Relaxed structures from a DFT study of the reaction O-Sc(C5H5)2* + O3 → O-Sc(C5H5)(C5H5O3)* (oxidant's insertion; following O-H* + ScCp3 → O-Sc(C5H5)2* + CpH; the grafted Sc is bonded to one O and one OH of the surface) on α-cristobalite SiO2(101) with 4.9 single silanols per nm²

They can include metastable forms and reference structures, such as a clean host or a free molecule. Learned potentials proposed many of the starting structures, and made any amorphous part.

A slab (C10H25O67ScSi32), relaxed in r2SCAN+rVV10 with the first 40 atoms held:
135
Lattice="12.8567 0 0 -2.0524 12.6918 0 0 0 25" pbc="T T F"
H 7.08 2.814 6
H 3.353 5.987 6
H -0.375 9.16 6
H 8.755 12.333 6
H 1.73 0.184 6.474
H 10.859 3.357 6.474
H 7.132 6.53 6.474
H 3.405 9.703 6.474
O 5.86 1.102 7.332
O 2.133 4.275 7.332
O 11.262 7.448 7.332
O 7.535 10.621 7.332
Si 6.589 2.542 7.355
Si 2.862 5.715 7.355
Si -0.866 8.888 7.355
Si 8.264 12.061 7.355
Si 2.254 0.294 7.843
O 9.266 0.518 7.774
Si 11.383 3.467 7.843
O 5.539 3.691 7.774
Si 7.656 6.64 7.843
O 1.812 6.864 7.774
Si 3.929 9.813 7.843
O 10.942 10.037 7.774
O 0 2.816 7.898
O 9.129 5.989 7.898
O 5.402 9.162 7.898
O 1.675 12.335 7.898
Si 5.232 0.017 8.345
O 2.383 1.84 8.29
Si 1.505 3.19 8.345
O 11.512 5.013 8.29
Si 10.634 6.363 8.345
O 7.785 8.186 8.29
Si 6.907 9.536 8.345
O 4.058 11.358 8.29
O 7.806 2.577 8.414
O 4.078 5.75 8.414
O 0.351 8.923 8.414
O 9.48 12.096 8.414
Si 9.102 1.715 8.859
O 10.405 2.67 8.867
Si 5.377 4.891 8.86
O 6.68 5.847 8.864
Si 1.654 8.072 8.85
O 2.957 9.023 8.86
Si 10.782 11.237 8.856
O -0.779 12.199 8.859
O 5.271 0.65 9.823
O 1.463 3.839 9.822
O 10.632 6.991 9.83
O 6.961 10.206 9.805
O 8.884 1.136 10.357
O 5.186 4.341 10.373
O 1.483 7.542 10.363
O 10.627 10.646 10.353
O 5.475 8.514 11.149
Si 4.538 0.468 11.241
Si 6.243 9.94 11.21
O -0.033 2.297 11.345
Si 0.791 3.691 11.281
O 9.159 5.359 11.284
Si 9.944 6.78 11.271
O 1.61 11.808 11.254
O 3.598 1.752 11.491
O 5.186 11.128 11.5
O -0.157 4.954 11.61
O 8.927 8.008 11.567
Si 9.325 1.333 11.906
Si 5.614 4.561 11.923
Si 1.903 7.858 11.895
Si 11.049 10.924 11.897
O 10.799 0.748 12.166
O 7.084 3.977 12.217
O 3.373 7.256 12.212
O 2.027 9.426 12.244
O -1.723 12.509 12.18
O 9.405 2.897 12.287
O 5.704 6.133 12.287
Si 4.945 7.546 12.345
O -0.353 10.346 12.273
O 5.7 0.421 12.384
Si 12.338 1.171 12.417
O 1.996 3.715 12.36
Si 8.646 4.314 12.423
O 11.077 6.84 12.417
O 7.367 9.987 12.37
Si 1.193 10.805 12.48
Si 3.279 2.796 12.685
Si 8.705 9.136 12.711
Si 4.945 12.208 12.674
O 8.273 0.497 12.84
Si -0.404 6.061 12.782
O 0.816 7.123 12.831
O 9.957 10.148 12.818
O 4.561 3.773 12.872
O 5.294 8.33 13.747
O 12.515 1.721 13.927
O 8.919 4.974 13.886
H 4.911 10.353 13.946
O 1.548 11.525 13.868
H 3.132 1.022 14.047
O 2.854 1.951 14.007
H 6.219 8.258 14.036
O 4.608 11.28 14.027
O 8.331 8.412 14.128
H 0.555 1.932 14.218
H 9.829 4.924 14.213
O -0.702 5.39 14.216
H 8.763 7.575 14.331
H 3.019 8.311 14.412
H 5.281 1.727 14.739
H 0.037 5.03 14.748
O 2.584 5.789 14.868
H 0.537 9.073 15.078
C 2.731 8.791 15.326
Sc 2.784 11.329 15.457
C 5.284 1.113 15.626
O 2.463 4.846 15.71
C 1.42 9.186 15.689
H 7.425 0.536 15.8
O 1.293 4.299 15.809
C 6.421 0.502 16.198
H 3.161 1.177 16.309
H 4.665 8.936 16.417
C 3.604 9.133 16.385
C 4.17 0.822 16.454
C 1.482 9.775 16.963
C 2.829 9.706 17.411
C 3.969 12.526 17.367
C 4.625 0.036 17.529
H 0.648 10.172 17.523
H 4.615 11.97 18.03
H 1.969 12.362 18.345
H 3.19 10.036 18.371

A slab (C10H25O67ScSi32), relaxed in r2SCAN+rVV10 with the first 40 atoms held:
135
Lattice="12.8567 0 0 -2.0524 12.6918 0 0 0 25" pbc="T T F"
H 7.08 2.814 6
H 3.353 5.987 6
H -0.375 9.16 6
H 8.755 12.333 6
H 1.73 0.184 6.474
H 10.859 3.357 6.474
H 7.132 6.53 6.474
H 3.405 9.703 6.474
O 5.86 1.102 7.332
O 2.133 4.275 7.332
O 11.262 7.448 7.332
O 7.535 10.621 7.332
Si 6.589 2.542 7.355
Si 2.862 5.715 7.355
Si -0.866 8.888 7.355
Si 8.264 12.061 7.355
Si 2.254 0.294 7.843
O 9.266 0.518 7.774
Si 11.383 3.467 7.843
O 5.539 3.691 7.774
Si 7.656 6.64 7.843
O 1.812 6.864 7.774
Si 3.929 9.813 7.843
O 10.942 10.037 7.774
O 0 2.816 7.898
O 9.129 5.989 7.898
O 5.402 9.162 7.898
O 1.675 12.335 7.898
Si 5.232 0.017 8.345
O 2.383 1.84 8.29
Si 1.505 3.19 8.345
O 11.512 5.013 8.29
Si 10.634 6.363 8.345
O 7.785 8.186 8.29
Si 6.907 9.536 8.345
O 4.058 11.358 8.29
O 7.806 2.577 8.414
O 4.078 5.75 8.414
O 0.351 8.923 8.414
O 9.48 12.096 8.414
Si 9.104 1.718 8.857
O 10.406 2.673 8.866
Si 5.376 4.891 8.859
O 6.68 5.845 8.865
Si 1.651 8.069 8.858
O 2.957 9.019 8.862
Si 10.781 11.237 8.856
O -0.777 12.198 8.861
O 5.265 0.653 9.823
O 1.497 3.847 9.816
O 10.633 6.994 9.83
O 6.954 10.19 9.813
O 8.903 1.147 10.359
O 5.174 4.337 10.367
O 1.465 7.542 10.374
O 10.607 10.662 10.356
Si 4.545 0.428 11.243
O 5.469 8.506 11.18
Si 6.244 9.929 11.225
O 1.675 11.73 11.231
O -0.003 2.236 11.254
Si 0.806 3.64 11.253
O 9.16 5.361 11.277
Si 9.949 6.778 11.271
O 3.563 1.677 11.523
O 5.201 11.13 11.514
O -0.18 4.875 11.582
O 8.938 8.001 11.587
Si 9.345 1.355 11.905
Si 5.607 4.541 11.918
Si 1.895 7.799 11.918
Si 11.049 10.91 11.9
O 10.82 0.775 12.18
O 7.082 3.956 12.188
O 3.371 7.202 12.201
O -0.349 10.322 12.223
O -1.714 12.489 12.226
O 9.425 2.918 12.291
O 5.701 6.109 12.301
O 2.002 9.355 12.318
O 5.715 0.426 12.379
Si 12.369 1.171 12.388
O 1.981 3.66 12.363
Si 8.634 4.32 12.415
O 11.104 6.824 12.404
Si 4.935 7.522 12.364
O 7.373 9.977 12.38
Si 1.197 10.763 12.468
Si 3.274 2.75 12.701
Si -0.417 5.979 12.749
Si 8.707 9.127 12.733
Si 4.973 12.228 12.674
O 8.294 0.521 12.832
O 0.841 6.991 12.847
O 9.965 10.134 12.827
O 4.553 3.736 12.852
O 5.246 8.293 13.777
O 1.526 11.527 13.834
O -0.237 1.831 13.854
O 8.876 4.996 13.874
O 2.853 1.934 14.044
H 4.93 10.424 14.021
O 4.639 11.354 14.049
H 3.103 0.997 14.096
H 6.158 8.214 14.099
O 8.332 8.41 14.148
H 0.683 1.815 14.158
H 9.777 4.944 14.222
O -0.764 5.251 14.161
H -0.306 4.437 14.39
H 8.756 7.573 14.365
H 5.337 1.494 14.715
H 2.888 8.396 14.757
Sc 2.774 11.456 15.404
C 2.765 9.003 15.64
C 5.41 1.136 15.739
H 0.565 9.318 15.732
H 7.584 0.95 15.901
C 1.542 9.479 16.163
C 6.601 0.834 16.336
H 3.311 1.192 16.396
H 4.858 9.244 16.361
C 4.282 0.731 16.538
C 3.806 9.456 16.481
C 1.825 10.233 17.322
C 3.227 10.214 17.521
C 6.378 0.681 17.809
H 1.1 10.728 17.95
C 4.81 0.687 17.958
O 5.669 2.74 18.328
H 3.758 10.666 18.343
H 4.85 12.562 18.314
O 6.785 1.861 18.53
H 2.36 12.6 18.608
O 4.569 1.896 18.706

A slab (C10H25O67ScSi32), relaxed in r2SCAN+rVV10 with the first 40 atoms held:
135
Lattice="12.8567 0 0 -2.0524 12.6918 0 0 0 25" pbc="T T F"
H 7.08 2.814 6
H 3.353 5.987 6
H -0.375 9.16 6
H 8.755 12.333 6
H 1.73 0.184 6.474
H 10.859 3.357 6.474
H 7.132 6.53 6.474
H 3.405 9.703 6.474
O 5.86 1.102 7.332
O 2.133 4.275 7.332
O 11.262 7.448 7.332
O 7.535 10.621 7.332
Si 6.589 2.542 7.355
Si 2.862 5.715 7.355
Si -0.866 8.888 7.355
Si 8.264 12.061 7.355
Si 2.254 0.294 7.843
O 9.266 0.518 7.774
Si 11.383 3.467 7.843
O 5.539 3.691 7.774
Si 7.656 6.64 7.843
O 1.812 6.864 7.774
Si 3.929 9.813 7.843
O 10.942 10.037 7.774
O 0 2.816 7.898
O 9.129 5.989 7.898
O 5.402 9.162 7.898
O 1.675 12.335 7.898
Si 5.232 0.017 8.345
O 2.383 1.84 8.29
Si 1.505 3.19 8.345
O 11.512 5.013 8.29
Si 10.634 6.363 8.345
O 7.785 8.186 8.29
Si 6.907 9.536 8.345
O 4.058 11.358 8.29
O 7.806 2.577 8.414
O 4.078 5.75 8.414
O 0.351 8.923 8.414
O 9.48 12.096 8.414
Si 9.104 1.718 8.857
O 10.406 2.673 8.865
Si 5.376 4.891 8.859
O 6.68 5.845 8.865
Si 1.651 8.069 8.858
O 2.957 9.019 8.861
Si 10.781 11.237 8.856
O -0.777 12.197 8.861
O 5.265 0.652 9.823
O 1.497 3.845 9.816
O 10.632 6.994 9.83
O 6.954 10.189 9.813
O 8.903 1.148 10.36
O 5.174 4.337 10.367
O 1.464 7.543 10.375
O 10.605 10.663 10.356
Si 4.546 0.425 11.244
O 5.468 8.505 11.178
Si 6.245 9.927 11.225
O 1.674 11.728 11.23
O -0.002 2.233 11.254
Si 0.807 3.638 11.255
O 9.159 5.36 11.275
Si 9.949 6.777 11.271
O 3.565 1.675 11.524
O 5.203 11.13 11.515
O -0.179 4.872 11.584
O 8.938 7.999 11.587
Si 9.347 1.356 11.905
Si 5.607 4.541 11.918
Si 1.895 7.799 11.919
Si 11.047 10.908 11.9
O 10.821 0.775 12.177
O 7.082 3.955 12.186
O 3.371 7.201 12.199
O -0.35 10.319 12.22
O -1.713 12.486 12.229
O 9.426 2.918 12.293
O 5.702 6.109 12.3
O 2.002 9.355 12.32
O 5.715 0.42 12.38
Si 12.37 1.169 12.389
O 1.982 3.656 12.366
Si 8.634 4.32 12.415
O 11.104 6.823 12.403
Si 4.935 7.522 12.364
O 7.373 9.975 12.38
Si 1.195 10.761 12.467
Si 3.276 2.748 12.703
Si -0.416 5.978 12.749
Si 8.707 9.124 12.734
Si 4.976 12.228 12.675
O 8.295 0.522 12.832
O 0.841 6.99 12.847
O 9.964 10.132 12.827
O 4.553 3.735 12.852
O 5.245 8.294 13.776
O 1.521 11.528 13.834
O -0.237 1.829 13.854
O 8.875 4.998 13.873
O 2.858 1.928 14.045
H 4.938 10.42 14.02
H 3.103 0.99 14.086
H 6.156 8.212 14.101
O 8.331 8.408 14.148
O 4.648 11.351 14.051
H 0.682 1.811 14.162
H 9.773 4.94 14.227
O -0.764 5.252 14.162
H -0.304 4.439 14.392
H 8.757 7.574 14.37
H 5.373 1.516 14.665
H 2.871 8.389 14.771
Sc 2.784 11.453 15.389
C 2.763 9.008 15.647
C 5.479 1.174 15.691
H 7.657 1.138 15.82
H 0.566 9.336 15.768
C 1.551 9.496 16.183
C 6.69 0.989 16.281
H 4.868 9.24 16.341
H 3.389 1.165 16.388
C 4.374 0.727 16.518
C 3.818 9.462 16.471
C 1.854 10.26 17.331
C 3.258 10.234 17.511
C 6.499 0.747 17.748
C 4.939 0.732 17.919
H 1.143 10.772 17.961
H 4.949 12.564 18.17
H 3.802 10.696 18.319
O 6.922 1.92 18.47
O 4.695 2.017 18.517
H 2.538 12.652 18.606
O 5.824 2.142 19.393

A slab (C10H25O67ScSi32), relaxed in r2SCAN+rVV10 with the first 40 atoms held:
135
Lattice="12.8567 0 0 -2.0524 12.6918 0 0 0 25" pbc="T T F"
H 7.08 2.814 6
H 3.353 5.987 6
H -0.375 9.16 6
H 8.755 12.333 6
H 1.73 0.184 6.474
H 10.859 3.357 6.474
H 7.132 6.53 6.474
H 3.405 9.703 6.474
O 5.86 1.102 7.332
O 2.133 4.275 7.332
O 11.262 7.448 7.332
O 7.535 10.621 7.332
Si 6.589 2.542 7.355
Si 2.862 5.715 7.355
Si -0.866 8.888 7.355
Si 8.264 12.061 7.355
Si 2.254 0.294 7.843
O 9.266 0.518 7.774
Si 11.383 3.467 7.843
O 5.539 3.691 7.774
Si 7.656 6.64 7.843
O 1.812 6.864 7.774
Si 3.929 9.813 7.843
O 10.942 10.037 7.774
O 0 2.816 7.898
O 9.129 5.989 7.898
O 5.402 9.162 7.898
O 1.675 12.335 7.898
Si 5.232 0.017 8.345
O 2.383 1.84 8.29
Si 1.505 3.19 8.345
O 11.512 5.013 8.29
Si 10.634 6.363 8.345
O 7.785 8.186 8.29
Si 6.907 9.536 8.345
O 4.058 11.358 8.29
O 7.806 2.577 8.414
O 4.078 5.75 8.414
O 0.351 8.923 8.414
O 9.48 12.096 8.414
Si 9.105 1.721 8.849
Si 5.375 4.893 8.849
O 10.407 2.674 8.867
O 6.682 5.844 8.865
Si 1.654 8.067 8.853
O 2.956 9.023 8.861
Si 10.781 11.236 8.856
O -0.777 12.196 8.861
O 5.248 0.666 9.826
O 1.492 3.835 9.822
O 10.643 6.955 9.847
O 6.963 10.184 9.819
O 8.899 1.147 10.349
O 5.15 4.317 10.337
O 1.491 7.509 10.359
O 10.606 10.649 10.351
O 5.562 8.436 11.184
Si 6.303 9.87 11.245
O 1.708 11.685 11.181
Si 4.551 0.396 11.254
O 0.033 2.201 11.272
Si 0.83 3.612 11.275
Si 10.017 6.735 11.316
O 9.222 5.325 11.371
O 3.571 1.607 11.647
O -0.157 4.838 11.632
O 9.002 7.959 11.625
O 5.224 11.032 11.582
Si 9.392 1.321 11.879
Si 5.656 4.485 11.865
Si 1.977 7.753 11.887
Si 11.091 10.874 11.885
O 7.115 3.82 12.032
O 10.857 0.705 12.103
O 3.452 7.14 12.138
O -0.304 10.258 12.157
O -1.66 12.448 12.223
O 9.464 2.862 12.343
O 5.808 6.042 12.27
O 2.086 9.315 12.265
O 5.746 0.352 12.371
Si 12.396 1.117 12.379
O 2.01 3.61 12.372
Si 8.626 4.249 12.425
O 11.183 6.79 12.431
Si 5.014 7.441 12.351
O 7.436 9.937 12.395
Si 1.239 10.696 12.4
Si 5.021 12.195 12.665
O 8.347 0.473 12.802
Si 3.315 2.756 12.767
O 4.606 3.723 12.819
Si -0.322 5.964 12.798
O 0.933 6.979 12.842
Si 8.774 9.091 12.759
O 10.027 10.105 12.84
O 5.307 8.174 13.786
O 1.57 11.443 13.773
O 12.536 1.74 13.869
O 8.76 4.915 13.895
H 6.215 8.077 14.11
O 4.717 11.441 14.134
H 0.573 1.887 14.206
H 5.983 1.855 14.162
O 2.929 2.116 14.203
O 8.409 8.389 14.185
H 5.165 10.586 14.244
O -0.417 5.316 14.273
H 11.776 4.639 14.429
H 8.861 7.569 14.411
H 3.55 1.538 14.661
H 8.441 4.38 14.651
H 8.277 1.544 14.992
H 1.683 8.592 15.087
C 6.075 1.98 15.241
Sc 2.81 11.518 15.276
O 5.778 3.383 15.418
C 7.558 1.872 15.745
H 4.234 8.751 15.871
C 2.066 9.231 15.87
O 7.925 3.259 15.992
C 5.256 1.013 16.116
C 3.417 9.329 16.276
H 4.329 1.476 16.477
O 6.678 3.806 16.463
C 1.312 10.132 16.648
H 0.25 10.309 16.557
C 7.461 1.069 16.988
C 6.188 0.706 17.218
C 3.494 10.283 17.316
C 2.193 10.787 17.542
H 8.309 0.891 17.634
H 4.394 10.579 17.835
H 5.872 0.203 18.123
H 1.912 11.532 18.272

A slab (C10H25O67ScSi32), relaxed in r2SCAN+rVV10 with the first 40 atoms held:
135
Lattice="12.8567 0 0 -2.0524 12.6918 0 0 0 25" pbc="T T F"
H 7.08 2.814 6
H 3.353 5.987 6
H -0.375 9.16 6
H 8.755 12.333 6
H 1.73 0.184 6.474
H 10.859 3.357 6.474
H 7.132 6.53 6.474
H 3.405 9.703 6.474
O 5.86 1.102 7.332
O 2.133 4.275 7.332
O 11.262 7.448 7.332
O 7.535 10.621 7.332
Si 6.589 2.542 7.355
Si 2.862 5.715 7.355
Si -0.866 8.888 7.355
Si 8.264 12.061 7.355
Si 2.254 0.294 7.843
O 9.266 0.518 7.774
Si 11.383 3.467 7.843
O 5.539 3.691 7.774
Si 7.656 6.64 7.843
O 1.812 6.864 7.774
Si 3.929 9.813 7.843
O 10.942 10.037 7.774
O 0 2.816 7.898
O 9.129 5.989 7.898
O 5.402 9.162 7.898
O 1.675 12.335 7.898
Si 5.232 0.017 8.345
O 2.383 1.84 8.29
Si 1.505 3.19 8.345
O 11.512 5.013 8.29
Si 10.634 6.363 8.345
O 7.785 8.186 8.29
Si 6.907 9.536 8.345
O 4.058 11.358 8.29
O 7.806 2.577 8.414
O 4.078 5.75 8.414
O 0.351 8.923 8.414
O 9.48 12.096 8.414
Si 5.376 4.893 8.846
Si 9.104 1.72 8.851
O 10.407 2.673 8.867
O 6.681 5.845 8.865
Si 1.654 8.067 8.852
O 2.955 9.023 8.861
Si 10.781 11.236 8.857
O -0.778 12.196 8.862
O 5.227 0.663 9.832
O 1.49 3.838 9.819
O 10.653 6.963 9.843
O 6.973 10.192 9.814
O 5.163 4.313 10.335
O 8.894 1.149 10.352
O 1.496 7.492 10.352
O 10.603 10.648 10.351
O 5.555 8.455 11.166
Si 6.308 9.882 11.238
O 1.709 11.682 11.207
Si 4.55 0.392 11.275
O 0.053 2.185 11.274
Si 0.835 3.604 11.273
Si 10.032 6.733 11.312
O 9.25 5.314 11.352
O -0.162 4.821 11.635
O 9.008 7.946 11.628
O 5.242 11.052 11.572
O 3.565 1.597 11.695
Si 9.396 1.318 11.88
Si 5.681 4.502 11.855
Si 1.989 7.734 11.878
Si 11.096 10.861 11.885
O 7.136 3.83 12.032
O 10.862 0.694 12.083
O 3.468 7.124 12.127
O -0.302 10.235 12.143
O 5.843 6.062 12.239
O 2.095 9.295 12.248
O -1.653 12.434 12.232
O 9.483 2.859 12.341
Si 5.027 7.448 12.331
O 5.756 0.354 12.379
Si 12.399 1.101 12.374
O 2.027 3.618 12.355
Si 8.652 4.249 12.416
O 11.197 6.786 12.43
O 7.442 9.931 12.389
Si 1.241 10.671 12.409
Si 5.03 12.199 12.673
O 8.354 0.481 12.817
Si 3.339 2.783 12.775
O 4.622 3.764 12.818
Si -0.313 5.952 12.796
O 0.953 6.953 12.836
Si 8.776 9.083 12.757
O 10.032 10.092 12.841
O 5.325 8.173 13.768
O 1.56 11.374 13.801
O 12.519 1.726 13.866
O 8.805 4.931 13.877
H 6.236 8.077 14.086
O 4.729 11.413 14.124
H 0.546 1.864 14.224
O 3.061 2.159 14.247
O 8.404 8.383 14.182
H 5.182 10.559 14.215
H 5.696 1.817 14.288
O -0.404 5.306 14.274
H 11.754 4.668 14.44
H 8.858 7.563 14.407
H 8.393 4.469 14.636
H 8.025 1.834 14.996
H 3.488 2.651 14.963
H 1.77 8.499 15.164
O 6.166 4.117 15.331
Sc 2.828 11.432 15.285
C 5.833 1.903 15.366
C 7.312 2.14 15.768
O 5.227 3.146 15.797
H 4.348 8.715 15.837
O 7.423 3.602 15.899
C 2.174 9.149 15.927
C 5.307 0.797 16.258
C 3.538 9.276 16.277
H 4.274 0.984 16.59
C 1.433 10.037 16.737
H 0.365 10.189 16.693
C 7.427 1.452 17.082
C 6.295 0.774 17.348
C 3.64 10.236 17.309
C 2.339 10.71 17.592
H 8.308 1.504 17.704
H 4.554 10.563 17.782
H 6.133 0.229 18.271
H 2.079 11.459 18.325
